At the HSE06 level, RaMn2O3 in C2/m shows a lattice constant a of 5.699 Å, a lattice constant b of 10.93 Å and a lattice constant c of 3.663 Å.

According to r2SCAN, Bi substituting for Te (site 5 of 5) in Zn8Se3Te5 in Cm (5% Bi) has a lattice constant a of 28.64 Å, a lattice constant b of 4.171 Å, a lattice constant c of 7.314 Å, a mean distance from the doped site to its 4 nearest neighbours of 2.653 Å and a change in volume per atom of 0.157 %.

At the PBEsol level, Ge$_{Se}$ (site 1 of 3) in Ag$_3$PSe$_4$ in Pmn2$_1$ (sublattice concentration 1/16) shows a lattice constant a of 7.710 Å, a lattice constant b of 7.291 Å, a lattice constant c of 6.613 Å, a mean distance from the doped site to its nearest neighbour of 2.454 Å and a change in volume per atom of -0.184 %.

According to r2SCAN, Si$_{P}$ in Sr$_2$PAt in R-3m (sublattice concentration 1/7) has a lattice constant a of 4.602 Å, a lattice constant c of 23.93 Å, a mean distance from the doped site to its 6 nearest neighbours of 3.142 Å and a change in volume per atom of 1.329 %.

At the r2SCAN level, Se substituting for Te (next to 3 Pb and 3 Sn) in Pb3SnTe4 in R-3m (1 in 16) (remark: doubtful: the cells may differ in a second way, such as a distortion that only some of them made, so their differences needn't come from the stated change) shows a lattice constant a of 4.573 Å, a lattice constant c of 45.29 Å and a change in volume per atom of -0.312 %.

According to r2SCAN, Ta$_{Hf}$ in ordered Hf$_{0.5}$Zr$_{0.5}$N in P-6m2 (25% Ta doping) has a lattice constant a of 3.143 Å, a lattice constant c of 5.461 Å, a mean distance from the doped site to its 6 nearest neighbours of 2.227 Å and a change in volume per atom of -1.346 %.

At the r2SCAN level, P$_{N}$ in Sc$_3$N$_2$ in P-3m1 (sublattice concentration 1/14) shows a lattice constant a of 3.251 Å, a lattice constant c of 7.974 Å, a mean distance from the doped site to its 6 nearest neighbours of 2.448 Å and a change in volume per atom of 3.186 %.

According to r2SCAN, Se substituting for Ga in wurtzite GaP in P63mc (6.25% Se) has a lattice constant a of 3.864 Å, a lattice constant c of 6.376 Å, a mean distance from the doped site to its 4 nearest neighbours of 2.603 Å and a change in volume per atom of 1.831 %.

According to r2SCAN+D3(BJ), Se$_{S}$ (site 1 of 4) in Hf$_2$ZrNbS$_8$ in P-3m1 (sublattice concentration 1/24) has a lattice constant a of 3.585 Å, a lattice constant c of 23.52 Å, a mean distance from the doped site to its 3 nearest neighbours of 2.653 Å and a change in volume per atom of 0.553 %.

According to r2SCAN, RbTaP2O8 in C2/m has a lattice constant a of 8.643 Å, a lattice constant b of 5.240 Å and a lattice constant c of 8.414 Å.

According to r2SCAN, Ba2TaO4 in I4/mmm has a lattice constant a of 4.086 Å, a lattice constant c of 13.43 Å, a density of 7.699 g/cm³, a mean distance to the nearest neighbour of 2.219 Å and a shortest distance between two atoms of 2.026 Å.

According to r2SCAN, P$_{O}$ (3-fold site) in ZnMn$_2$SnO$_6$ in R3 (sublattice concentration 1/24) has a lattice constant a of 5.240 Å, a lattice constant c of 14.20 Å, a mean distance from the doped site to its 3 nearest neighbours of 2.280 Å and a change in volume per atom of 3.551 %.